Computed values

1. YScIr in Pnma, no. 62, (001) facet, 4.3 Å thick film: HSEsol density of states within about 0.2 eV of the Fermi energy 0.574 states/eV per atom
2. Mg$_{3}$AgCu$_{2}$ in P4/mmm, no. 123, (110) facet, 6.6 Å thick film: r2SCAN+SOC (remark: doubtful) density of states within about 0.2 eV of the Fermi energy 0.462 states/eV per atom
3. Mo$_{2}$GaC MAX phase, (10-10) facet, 7.9 Å thick film: GGA-PBEsol density of states within about 0.2 eV of the Fermi energy 0.821 states/eV per atom
4. Ir$_{3}$Zn$_{2}$Ga in Cmmm, no. 65, (010) facet, 19.1 Å thick film: OFR2 density of states within about 0.2 eV of the Fermi energy 0.522 states/eV per atom